the bond-breaking step HCO* → CH* + O* on oxygen-precovered molybdenum (110), 10.7 O nm⁻² (1.12 nm² cell) was studied in harmonic transition-state theory on rev-vdW-DF2 (remark: this method missed its lab check on clean surfaces' barriers; the layer has a lower arrangement that the search missed), where its base-10 logarithm of the forward reaction rate constant in s⁻¹ at 200 °C equals 6.7, its base-10 logarithm of the forward reaction rate constant in s⁻¹ at 300 °C equals 7.8, its base-10 logarithm of the forward reaction rate constant in s⁻¹ at 400 °C equals 8.5 and its log10 of the reverse rate coefficient in s⁻¹ per surface site at 300 °C, for unit coverages of the reacting species equals -4.3.